Calculated properties

| Crystal | System | Method | Zero-point vibrational energy [eV] |
|---|---|---|---|
| gaseous BH2(NHtBu) | name: (tert-butylamino)borane | ωB97X-D3(BJ) | 4.413 |